First-principles data

low-density amorphous structure of InGaZnO4 at 5.24 grams per cubic centimetre, In atom (neighbours O at 2.09, 2.11, 2.16 and 2.34 Å; nearest metal Ga at 3.05 Å; 3.05 Å from the defect) with the most spin in its sphere at an O vacancy holding one H (charge 0; as H on metal; the missing O was bonded to 1 In, 1 Ga and 1 Zn; nearest metals Ga at 1.7 Å, Zn at 1.9 Å, Zn at 2.9 Å, In at 3.1 Å and In at 3.6 Å) by LAK on r²SCAN geometries (remark: not checked against measurements; a learned potential made the glass; it may ionize in a larger cell; the isotropic part lacks core polarization) → ¹¹⁵In isotropic hyperfine coupling constant 4489 MHz, smallest-magnitude eigenvalue of the In-115 hyperfine matrix 4420 MHz, intermediate-magnitude principal value of the ¹¹⁵In hyperfine tensor 4426 MHz, largest-magnitude eigenvalue of the In-115 hyperfine matrix 4623 MHz